Relaxed structures from a DFT study of PF adsorbed on Co/Si-terminated CoSi2(110)

They can include metastable forms and reference structures, such as a clean host or a free molecule. Learned potentials proposed many of the starting structures, and made any amorphous part.

A slab (Co30FPSi60), relaxed in rev-vdW-DF2 with the first 54 atoms held:
92
Lattice="11.3475 0 0 -3.7825 10.6985 0 0 0 25" pbc="T T F"
Co 0 0 6
Si 6.935 0.446 6
Si 9.456 1.337 6
Co 5.043 1.783 6
Si 0.63 2.229 6
Si 3.152 3.12 6
Co -1.261 3.566 6
Si 5.674 4.012 6
Si 8.195 4.904 6
Co 3.783 5.349 6
Si -0.63 5.795 6
Si 1.891 6.687 6
Co -2.522 7.132 6
Si 4.413 7.578 6
Si 6.935 8.47 6
Co 2.522 8.915 6
Si -1.891 9.361 6
Si 0.63 10.253 6
Si 1.261 0.446 7.891
Co 8.195 0.892 7.891
Si 3.783 1.337 7.891
Si 6.304 2.229 7.891
Co 1.891 2.675 7.891
Si 8.826 3.12 7.891
Si 0 4.012 7.891
Co 6.935 4.458 7.891
Si 2.522 4.904 7.891
Si 5.043 5.795 7.891
Co 0.63 6.241 7.891
Si 7.565 6.687 7.891
Si -1.261 7.578 7.891
Co 5.674 8.024 7.891
Si 1.261 8.47 7.891
Si 3.782 9.361 7.891
Co -0.63 9.807 7.891
Si 6.304 10.253 7.891
Co 0 0 9.783
Si 6.935 0.446 9.783
Si 9.456 1.337 9.783
Co 5.043 1.783 9.783
Si 0.63 2.229 9.783
Si 3.152 3.12 9.783
Co -1.261 3.566 9.783
Si 5.674 4.012 9.783
Si 8.195 4.904 9.783
Co 3.783 5.349 9.783
Si -0.63 5.795 9.783
Si 1.891 6.687 9.783
Co -2.522 7.132 9.783
Si 4.413 7.578 9.783
Si 6.935 8.47 9.783
Co 2.522 8.915 9.783
Si -1.891 9.361 9.783
Si 0.63 10.253 9.783
Co 8.196 0.896 11.611
Co 6.926 4.454 11.618
Co 5.673 8.025 11.61
Si 1.253 0.455 11.669
Si 3.809 1.342 11.698
Si 6.305 2.228 11.697
Co 1.907 2.68 11.689
Si 8.829 3.127 11.693
Si -0.003 4.003 11.668
Si 2.54 4.917 11.697
Si 5.038 5.801 11.699
Co 0.624 6.245 11.699
Si 7.556 6.68 11.666
Si -1.264 7.582 11.659
Si 1.293 8.476 11.713
Si 3.795 9.368 11.687
Co -0.63 9.803 11.708
Si 6.312 10.256 11.694
Si 9.433 1.334 13.534
Si 0.569 2.216 13.506
Si 3.232 3.149 13.496
Si 8.172 4.921 13.539
Si 1.953 6.713 13.495
Co -2.509 7.138 13.527
Si 6.93 8.447 13.541
Si 0.714 10.272 13.489
Co 0 0.004 13.555
Si 7.025 0.478 13.573
Co 5.085 1.79 13.584
Co 10.081 3.575 13.555
Si 5.744 4.044 13.56
Co 3.809 5.374 13.582
Si -0.61 5.753 13.606
Si 4.521 7.614 13.572
Co 2.606 8.937 13.569
Si -1.914 9.41 13.605
P -0.854 7.727 14.956
F -1.508 7.484 16.426

A slab (Co30FPSi60), relaxed in rev-vdW-DF2 with the first 54 atoms held:
92
Lattice="11.3475 0 0 -3.7825 10.6985 0 0 0 25" pbc="T T F"
Co 0 0 6
Si 6.935 0.446 6
Si 9.456 1.337 6
Co 5.043 1.783 6
Si 0.63 2.229 6
Si 3.152 3.12 6
Co -1.261 3.566 6
Si 5.674 4.012 6
Si 8.195 4.904 6
Co 3.783 5.349 6
Si -0.63 5.795 6
Si 1.891 6.687 6
Co -2.522 7.132 6
Si 4.413 7.578 6
Si 6.935 8.47 6
Co 2.522 8.915 6
Si -1.891 9.361 6
Si 0.63 10.253 6
Si 1.261 0.446 7.891
Co 8.195 0.892 7.891
Si 3.783 1.337 7.891
Si 6.304 2.229 7.891
Co 1.891 2.675 7.891
Si 8.826 3.12 7.891
Si 0 4.012 7.891
Co 6.935 4.458 7.891
Si 2.522 4.904 7.891
Si 5.043 5.795 7.891
Co 0.63 6.241 7.891
Si 7.565 6.687 7.891
Si -1.261 7.578 7.891
Co 5.674 8.024 7.891
Si 1.261 8.47 7.891
Si 3.782 9.361 7.891
Co -0.63 9.807 7.891
Si 6.304 10.253 7.891
Co 0 0 9.783
Si 6.935 0.446 9.783
Si 9.456 1.337 9.783
Co 5.043 1.783 9.783
Si 0.63 2.229 9.783
Si 3.152 3.12 9.783
Co -1.261 3.566 9.783
Si 5.674 4.012 9.783
Si 8.195 4.904 9.783
Co 3.783 5.349 9.783
Si -0.63 5.795 9.783
Si 1.891 6.687 9.783
Co -2.522 7.132 9.783
Si 4.413 7.578 9.783
Si 6.935 8.47 9.783
Co 2.522 8.915 9.783
Si -1.891 9.361 9.783
Si 0.63 10.253 9.783
Co 8.199 0.906 11.605
Co 6.948 4.46 11.605
Co 5.646 8.034 11.632
Si 1.239 0.438 11.699
Si 3.791 1.357 11.676
Si 6.3 2.236 11.69
Co 1.88 2.66 11.656
Si 8.837 3.124 11.699
Si -0.013 4.008 11.692
Si 2.54 4.882 11.671
Si 5.053 5.8 11.675
Co 0.655 6.251 11.716
Si 7.549 6.697 11.682
Si -1.278 7.564 11.695
Si 1.292 8.475 11.716
Si 3.768 9.377 11.705
Co -0.625 9.796 11.71
Si 6.299 10.257 11.696
Si 6.996 0.506 13.548
Si 0.606 2.223 13.518
Si 3.173 3.131 13.514
Si 5.734 4.043 13.537
Co 3.829 5.335 13.516
Si -0.713 5.767 13.486
Si -2 9.333 13.476
Si 0.691 10.344 13.469
Co 11.311 0.001 13.573
Si 9.385 1.315 13.561
Co 5.051 1.817 13.566
Co 10.071 3.552 13.574
Si 8.137 4.869 13.559
Si 1.92 6.59 13.6
Co 8.768 7.115 13.556
Si 4.406 7.588 13.573
Si 6.848 8.45 13.572
Co 2.496 9.014 13.651
P 1.772 7.925 15.424
F 0.175 8.21 15.753

A slab (Co30FPSi60), relaxed in rev-vdW-DF2 with the first 54 atoms held:
92
Lattice="11.3475 0 0 -3.7825 10.6985 0 0 0 25" pbc="T T F"
Co 0 0 6
Si 6.935 0.446 6
Si 9.456 1.337 6
Co 5.043 1.783 6
Si 0.63 2.229 6
Si 3.152 3.12 6
Co -1.261 3.566 6
Si 5.674 4.012 6
Si 8.195 4.904 6
Co 3.783 5.349 6
Si -0.63 5.795 6
Si 1.891 6.687 6
Co -2.522 7.132 6
Si 4.413 7.578 6
Si 6.935 8.47 6
Co 2.522 8.915 6
Si -1.891 9.361 6
Si 0.63 10.253 6
Si 1.261 0.446 7.891
Co 8.195 0.892 7.891
Si 3.783 1.337 7.891
Si 6.304 2.229 7.891
Co 1.891 2.675 7.891
Si 8.826 3.12 7.891
Si 0 4.012 7.891
Co 6.935 4.458 7.891
Si 2.522 4.904 7.891
Si 5.043 5.795 7.891
Co 0.63 6.241 7.891
Si 7.565 6.687 7.891
Si -1.261 7.578 7.891
Co 5.674 8.024 7.891
Si 1.261 8.47 7.891
Si 3.782 9.361 7.891
Co -0.63 9.807 7.891
Si 6.304 10.253 7.891
Co 0 0 9.783
Si 6.935 0.446 9.783
Si 9.456 1.337 9.783
Co 5.043 1.783 9.783
Si 0.63 2.229 9.783
Si 3.152 3.12 9.783
Co -1.261 3.566 9.783
Si 5.674 4.012 9.783
Si 8.195 4.904 9.783
Co 3.783 5.349 9.783
Si -0.63 5.795 9.783
Si 1.891 6.687 9.783
Co -2.522 7.132 9.783
Si 4.413 7.578 9.783
Si 6.935 8.47 9.783
Co 2.522 8.915 9.783
Si -1.891 9.361 9.783
Si 0.63 10.253 9.783
Co 8.193 0.876 11.641
Co 1.894 2.69 11.643
Co 6.926 4.461 11.643
Co 0.613 6.229 11.606
Co 5.692 8.036 11.605
Co -0.622 9.804 11.646
Si 1.264 0.454 11.7
Si 3.788 1.344 11.688
Si 6.299 2.222 11.688
Si 8.822 3.112 11.7
Si -0.032 4.004 11.716
Si 2.541 4.915 11.708
Si 5.024 5.799 11.704
Si 7.58 6.694 11.705
Si -1.275 7.57 11.705
Si 1.28 8.465 11.704
Si 3.764 9.35 11.708
Si 6.336 10.261 11.716
Si 6.928 0.403 13.545
Si 9.423 1.309 13.546
Co 5.044 1.784 13.54
Si 0.66 2.257 13.545
Si 3.162 3.164 13.543
Si 5.632 4.04 13.537
Si 8.16 4.89 13.544
Si 1.617 6.586 13.548
Si 4.689 7.678 13.549
Si -1.86 9.373 13.541
Si 0.677 10.227 13.534
Co 0.028 0.028 13.584
Co 10.057 3.538 13.583
Co 3.752 5.449 13.648
Si -0.654 5.774 13.602
Co -2.521 7.131 13.568
Si 6.959 8.49 13.601
Co 2.553 8.815 13.648
P 3.152 7.132 15.049
F 3.147 7.131 16.666

A slab (Co30FPSi60), relaxed in rev-vdW-DF2 with the first 54 atoms held:
92
Lattice="11.3475 0 0 -3.7825 10.6985 0 0 0 25" pbc="T T F"
Co 0 0 6
Si 6.935 0.446 6
Si 9.456 1.337 6
Co 5.043 1.783 6
Si 0.63 2.229 6
Si 3.152 3.12 6
Co -1.261 3.566 6
Si 5.674 4.012 6
Si 8.195 4.904 6
Co 3.783 5.349 6
Si -0.63 5.795 6
Si 1.891 6.687 6
Co -2.522 7.132 6
Si 4.413 7.578 6
Si 6.935 8.47 6
Co 2.522 8.915 6
Si -1.891 9.361 6
Si 0.63 10.253 6
Si 1.261 0.446 7.891
Co 8.195 0.892 7.891
Si 3.783 1.337 7.891
Si 6.304 2.229 7.891
Co 1.891 2.675 7.891
Si 8.826 3.12 7.891
Si 0 4.012 7.891
Co 6.935 4.458 7.891
Si 2.522 4.904 7.891
Si 5.043 5.795 7.891
Co 0.63 6.241 7.891
Si 7.565 6.687 7.891
Si -1.261 7.578 7.891
Co 5.674 8.024 7.891
Si 1.261 8.47 7.891
Si 3.782 9.361 7.891
Co -0.63 9.807 7.891
Si 6.304 10.253 7.891
Co 0 0 9.783
Si 6.935 0.446 9.783
Si 9.456 1.337 9.783
Co 5.043 1.783 9.783
Si 0.63 2.229 9.783
Si 3.152 3.12 9.783
Co -1.261 3.566 9.783
Si 5.674 4.012 9.783
Si 8.195 4.904 9.783
Co 3.783 5.349 9.783
Si -0.63 5.795 9.783
Si 1.891 6.687 9.783
Co -2.522 7.132 9.783
Si 4.413 7.578 9.783
Si 6.935 8.47 9.783
Co 2.522 8.915 9.783
Si -1.891 9.361 9.783
Si 0.63 10.253 9.783
Co 6.904 4.452 11.615
Co 0.637 6.249 11.599
Co 5.692 8.017 11.618
Si 1.266 0.45 11.699
Co 8.219 0.894 11.653
Si 3.77 1.33 11.696
Si 6.308 2.226 11.676
Co 1.879 2.688 11.676
Si 8.809 3.14 11.691
Si -0.019 4.034 11.72
Si 2.524 4.916 11.712
Si 5.033 5.799 11.692
Si 7.579 6.667 11.698
Si -1.27 7.546 11.7
Si 1.29 8.466 11.702
Si 3.794 9.352 11.691
Co -0.633 9.782 11.672
Si 6.307 10.243 11.672
Si 6.952 0.422 13.53
Co 5.088 1.767 13.517
Si 0.546 2.222 13.547
Co 3.786 5.449 13.545
Si -1.959 9.289 13.505
Si 0.695 10.248 13.5
Co 7.528 10.66 13.515
Si 9.47 1.41 13.566
Si 3.212 3.137 13.555
Co 9.98 3.7 13.561
Si 5.649 4.036 13.595
Si 7.987 4.851 13.604
Si -0.495 5.856 13.578
Si 1.822 6.672 13.559
Co 8.848 7.013 13.582
Si 4.528 7.631 13.569
Si 6.952 8.414 13.566
Co 2.572 8.877 13.58
P 1.779 2.948 15.38
F 2.247 1.55 16.108
